First-principles data

Sr2NbZrO6 (P4/mmm) was studied in MACE-MPA-0 (machine-learned potential), where its bulk modulus equals 158 GPa. Hf₂ZrCN₂ (I4mm, no. 107) was studied in MACE-MPA-0 (machine-learned potential), where its bulk modulus equals 276 GPa. cubic perovskite BaTiO₃ (initial space group: Pm-3m) was studied in PBE, where its bulk modulus equals 163 GPa. In experiments on it, the bulk modulus is 200 GPa (cubic perovskite). RhIrAl₂ (P4/mmm, no. 123) was studied in SevenNet-0 (machine-learned potential), where its bulk modulus equals 218 GPa. Within PET-OMat-S+D3(BJ) (machine-learned potential), Ga₄P₂AsSb (Pm, no. 6) (at the lattice parameters of In₄P₂AsSb) is found to have a bulk modulus of 19 GPa. ordered NaCl₀.₇₅Br₀.₂₅ (I4/mmm, no. 139) was studied in PBE, where its bulk modulus equals 23 GPa. Rb₄TiSe₄ (P-43m, no. 215) was studied in PBEsol, where its bulk modulus equals 15 GPa. In2Ga3AlAs6 (P3m1) was studied in SevenNet-l3i5 (machine-learned potential), where its bulk modulus equals 55 GPa. ZrSe2 (P-3m1) was studied in MACE-MPA-0+D3(BJ) (machine-learned potential), where its bulk modulus equals 30 GPa. MnPbS₂ (C2/m, no. 12) was studied in PET-OMat-S (machine-learned potential), where its bulk modulus equals 61 GPa. Within SevenNet-l3i5 (machine-learned potential), MnPdPt₃Ni₃ (P4mm, no. 99) is found to have a bulk modulus of 137 GPa. rock-salt KCl (Fm-3m, no. 225) was studied in PBEsol, where its bulk modulus equals 19 GPa. Experiment gives it a bulk modulus of 17.4 GPa (rocksalt, 293 K). Within PET-OMat-S (machine-learned potential), InN (F-43m, no. 216) is found to have a bulk modulus of 120 GPa. In experiments on InN (wurtzite, P63mc), the bulk modulus is 125 GPa (X-ray diffraction). Within PBEsol, SrSi₂ (P4₃32, no. 212) is found to have a bulk modulus of 63 GPa. Experiment gives it a bulk modulus of 50.3 GPa (SrSi2 type). Within PET-OMAD-S (machine-learned potential), MgZrH₆ (R-3m, no. 166) is found to have a bulk modulus of 95 GPa. Within r2SCAN, Tl (P6₃/mmc, no. 194) is found to have a bulk modulus of 32 GPa. Experimentally, it has a bulk modulus of 35.9 GPa (hcp).